DFT results

Q: What does GGA-PBEsol give for a zinc interstitial in cubic C (space group Fd3̄m) (electrically neutral) (remark: from a small supercell, whose images affect the defect strongly)?
A: The distance from Zn to C (the 5th nearest C) is 1.91 Å and the stretching force constant between Zn and C (the 5th nearest C) is 11.0 eV/Å².